Computed values

Task: estimate the r2SCAN, static, by perturbation theory result for δ-gallium selenide.
Answer: max. static d_eff (all polarizations parallel) 0.98 pm/V and static Kurtz–Perry effective NLO coefficient d_KP 0.81 pm/V

Task: estimate the r2SCAN, static, by perturbation theory result for Sb2Si2O7 in Fdd2.
Answer: max. static d_eff (all polarizations parallel) 2.41 pm/V and static Kurtz–Perry effective NLO coefficient d_KP 1.41 pm/V

Q: What does r2SCAN, static, by perturbation theory give for LiGaGeSe₄ in I-4, no. 82?
A: The max. static d_eff (all polarizations parallel) is 50.57 pm/V and the static Kurtz–Perry effective NLO coefficient d_KP is 37.02 pm/V.

Q: What does r2SCAN, static, by perturbation theory give for TlPS₄ in I-4, no. 82?
A: The max. static d_eff (all polarizations parallel) is 118.70 pm/V and the static Kurtz–Perry effective NLO coefficient d_KP is 86.88 pm/V.

Q: What does r2SCAN, static, by perturbation theory give for Al₂GeSe₄ in C2, no. 5?
A: The max. static d_eff (all polarizations parallel) is 54.00 pm/V and the static Kurtz–Perry effective NLO coefficient d_KP is 33.03 pm/V.

Q: What does r2SCAN, static, by perturbation theory give for Zn₂SiSe₄ in I-4, no. 82?
A: The max. static d_eff (all polarizations parallel) is 29.60 pm/V and the static Kurtz–Perry effective NLO coefficient d_KP is 21.67 pm/V.

Task: estimate the r2SCAN, static, by perturbation theory result for BPO₃ in R3, no. 146.
Answer: max. static d_eff (all polarizations parallel) 1.32 pm/V and static Kurtz–Perry effective NLO coefficient d_KP 0.92 pm/V

Q: What does r2SCAN, static, by perturbation theory give for NbOI₂ (niobium oxide diiodide) in C2, no. 5?
A: The max. static d_eff (all polarizations parallel) is 37.92 pm/V and the static Kurtz–Perry effective NLO coefficient d_KP is 16.71 pm/V.

Task: estimate the r2SCAN, static, by perturbation theory result for TlNbI₆ in R3, no. 146.
Answer: max. static d_eff (all polarizations parallel) 286.04 pm/V and static Kurtz–Perry effective NLO coefficient d_KP 197.92 pm/V

Q: What does r2SCAN, static, by perturbation theory give for GePO₃N in P1, no. 1?
A: The max. static d_eff (all polarizations parallel) is 5.20 pm/V and the static Kurtz–Perry effective NLO coefficient d_KP is 2.77 pm/V.

Task: estimate the r2SCAN, static, by perturbation theory result for BeGa₂Se₄ in I-4, no. 82.
Answer: max. static d_eff (all polarizations parallel) 31.78 pm/V and static Kurtz–Perry effective NLO coefficient d_KP 23.26 pm/V

Q: What does r2SCAN, static, by perturbation theory give for InAsS₃ in Cmc2₁, no. 36?
A: The max. static d_eff (all polarizations parallel) is 44.37 pm/V and the static Kurtz–Perry effective NLO coefficient d_KP is 27.87 pm/V.

Task: estimate the r2SCAN, static, by perturbation theory result for Cs₈Zn₃BeTi₄O₁₆ in Pm, no. 6.
Answer: max. static d_eff (all polarizations parallel) 4.55 pm/V and static Kurtz–Perry effective NLO coefficient d_KP 2.62 pm/V

Q: What does r2SCAN, static, by perturbation theory give for TlIn2P3S12 in C2?
A: The max. static d_eff (all polarizations parallel) is 59.43 pm/V and the static Kurtz–Perry effective NLO coefficient d_KP is 43.33 pm/V.

Task: estimate the r2SCAN, static, by perturbation theory result for MgGa2Se4 in I-4.
Answer: max. static d_eff (all polarizations parallel) 28.86 pm/V and static Kurtz–Perry effective NLO coefficient d_KP 21.12 pm/V

Q: What does r2SCAN, static, by perturbation theory give for Nb3TeBr4Cl3 in P3m1?
A: The max. static d_eff (all polarizations parallel) is 109.26 pm/V and the static Kurtz–Perry effective NLO coefficient d_KP is 44.57 pm/V.

Task: estimate the r2SCAN, static, by perturbation theory result for γ-NaAsSe₂.
Answer: max. static d_eff (all polarizations parallel) 176.58 pm/V and static Kurtz–Perry effective NLO coefficient d_KP 76.32 pm/V